First-principles data

HSE predicts that the C_N–Y_Al pair in wurtzite AlN (P63mc) (charge 0, spin 1/2, about C3v symmetry, nucleus: N with 4 Al at 1.92 to 1.95 Å and 1 Y at 2.98 Å, 5.2 Å from the atom with the most spin) has an a_iso(¹⁴N) of 0.79 MHz, an axial part b of the ¹⁴N hyperfine interaction (A∥ = a_iso + 2b) of 0.35 MHz, a ¹⁴N nuclear quadrupole coupling constant of 0.39 MHz, an asymmetry parameter η of 0.00, a N↑ − N↓ in the atom's Voronoi cell of 0.006 electrons and an atomic p spin population ρp (PAW sphere) of 0.004 electrons.

r2SCAN on HSE06 geometries predicts that the As_N–Zn_Ga pair in wurtzite GaN (charge 0, spin 1/2, about Cs symmetry, nucleus: N with 3 Ga at 1.92 to 1.93 Å and 1 Zn at 1.96 Å, 3.25 Å from the atom with the most spin, mean of 2 alike) (remark: in a test radical the isotropic part was over 25% off the all-electron value) has an a_iso(¹⁴N) of 8.99 MHz and an axial part b of the ¹⁴N hyperfine interaction (A∥ = a_iso + 2b) of 4.04 MHz.